CrMo₃ (space group Fm3̄m)
functional: PBE
remark: doubtful
mixing energy relative to Cr and Mo in the Im3̄m structure: 54.10 meV atom⁻¹